Calculated properties

Formula, Theory, Energy change from the start [eV]
"defect in Si with 1 extra In and 2 extra Si (q = +2, structure 867067)", r2SCAN, -1.15